Calculated properties

Calculations on C15H14N4O [P21] with r²SCAN+rVV10 yield an average net Bader charge per C atom of 0.29 e, an average net Bader charge per H atom of 0.08 e, an average net Bader charge per O atom of -1.16 e and an average net Bader charge per N atom of -1.07 e.